{"compound": "YGa₃Te₆", "space_group": "P3̄1c, trigonal", "method": "r2SCAN+rVV10", "formation energy per atom [eV atom⁻¹]": -0.66}
{"compound": "SrPr₁₁MgBr₃₅", "space_group": "Pm, monoclinic", "method": "r2SCAN+rVV10", "remark": "4f moments left out", "net spin moment [μ_B/atom]": 0.00}
{"compound": "cuprous hexafluoroantimonate", "space_group": "R3̄, rhombohedral", "method": "HSE06", "calculated electronic band gap [eV]": 0.74}
{"compound": "Sm5Ag8In3", "space_group": "Pm-3m", "method": "r²SCAN", "bulk modulus [GPa]": 73}
{"compound": "GeV₂MoO₁₀", "space_group": "P2₁, monoclinic", "method": "r2SCAN+U", "mean atomic volume [A^3/atom]": 14.6}
{"compound": "YTaC₂", "space_group": "Pnma, orthorhombic", "method": "r²SCAN", "formation energy per atom [eV atom⁻¹]": -0.60}
{"compound": "Ni5O6", "space_group": "C2/m", "method": "r2SCAN+U", "shear elastic modulus [GPa]": 90, "E-modulus [GPa]": 228}
{"compound": "Zn4PS2Br", "space_group": "Pmn21", "method": "HSE06", "formation energy per atom [eV atom⁻¹]": -0.76}
{"compound": "GdIn17Ga18As36", "space_group": "P-4m2", "method": "r2SCAN+rVV10", "remark": "the magnetic order is undecided", "net spin moment [μ_B/atom]": 0.10}
{"compound": "Li₂VF₆", "space_group": "P1̄, triclinic", "method": "r2SCAN+rVV10", "formation energy per atom [eV atom⁻¹]": -3.19}
{"compound": "Zr4Ta9CuC11", "space_group": "P1", "system": "no spin", "method": "r²SCAN", "formation energy per atom [eV atom⁻¹]": -0.71}
{"compound": "PbAs₂O₆", "space_group": "P3̄1m, trigonal", "expt.": "density = 6.42 g/cm³ (288 K)", "method": "r²SCAN", "density [g cm⁻³]": 6.57, "formation energy ΔEcp relative to the most competing phases [meV per atom]": -67, "atomisation energy per atom [eV atom⁻¹]": 4.24}
{"compound": "Pd7Te3", "space_group": "C2/m", "system": "(11-2) surface", "method": "BEEF-vdW, on RPBE's structures", "energy of adsorption Ead of hydrogen at the BEEF-vdW level [eV]": -0.04, "energy of adsorption Ead of oxygen at the BEEF-vdW level [eV]": 1.76, "difference in adsorption energies ΔE_ads(H) − ΔE_ads(O) at the BEEF-vdW level [eV]": -1.79}
{"compound": "Ag₃Au₂Zn₂", "space_group": "R3̄m, rhombohedral", "method": "r²SCAN", "bulk modulus [GPa]": 115}
{"compound": "Nb₂WRe₅N₁₂", "space_group": "Cm, monoclinic", "method": "r²SCAN", "mean atomic volume [A^3/atom]": 11.1}
{"compound": "ScHf₆N₈", "space_group": "Fm3̄m, cubic", "system": "(1 0 0) facet", "method": "r²SCAN", "surface energy per unit area [J m⁻²]": 1.61}